Computed values

* cubic FeO6Sr2Zn [Fm-3m]: DFT-PBEsol D(E) averaged from about 0.2 eV below to about 0.2 eV above EF 0.453 states/eV per atom, spin polarization near EF -79.07 %
* trigonal C4TaTi2V3 [P-3m1]: mBEEF calculated band gap Eg 0.00 eV
* CaCoNiSi2 [I-4m2], on the lattice of CaCoNiGe2: DFT (LDA) D(E) averaged from about 0.2 eV below to about 0.2 eV above EF 0.765 states/eV per atom, maximum spin magnetic moment on a single atom 0.000 μ_B
* triclinic C14H4S12 [P-1], +2.4% biaxial strain in the (010) plane, other dimensions held: rVV10 strain-induced change in total energy 2.269 meV per atom, direction-averaged in-plane stress σip (positive for tension) 0.926 GPa